Simulation summary

DFT-r2SCAN predicts that Ni2SiP (space group Pmmn) has an imaginary part of the interband dielectric function at 3 eV of 9.8 and an imaginary part of the interband dielectric function at 5 eV of 13.

DFT-r2SCAN gives YScRh2 (space group P4/mmm) an imaginary part of the interband dielectric function at 3 eV of 7.5 and an imaginary part of the interband dielectric function at 5 eV of 11.

r²SCAN+rVV10 predicts that CsLiZrSe3 (space group P21/m) has an average volume per atom of 28 Å³/atom.

r²SCAN+rVV10 predicts that BiZr2Se6 (space group C2/m) has a σ_abs/V for a small spherical nanoparticle in water at λ = 400–700 nm of 11 μm²/μm³ and a σ_abs/V for a small spherical nanoparticle in water at λ = 700–1350 nm of 3.9 μm²/μm³.

DFT-r2SCAN predicts that La4FeSn (space group Immm) has a μ_0M of 0.099 T and a spin polarization at E_F of 29 %.

DFT-HSE06 predicts that CdI2-type SiS2 (space group P-3m1) has a computed band gap E_g of 2.2 eV.

DFT-r2SCAN predicts that TiMo3 (space group P21/m) has a Ti 3d PDOS at E_F (states/eV/Ti atom) of 0.58 and a Mo 4d PDOS at E_F (states/eV/Mo atom) of 0.43.

DFT-r2SCAN predicts that CaLaRhCu (space group Amm2) has a mean Ca Bader volume of 15.1 Å³, a mean La Bader volume of 25.3 Å³, a mean Rh Bader volume of 30.7 Å³ and a mean Cu Bader volume of 24.3 Å³.